Computed values

Calculations on the fcc Ir Σ5(001) twist GB with W solute (segregant areal density 1.35 nm^-2) with r²SCAN (remark: this method missed its lab check) yield a segregation energy from its most stable site in bulk Ir (negative if bound) (most stable site) of -0.21 eV.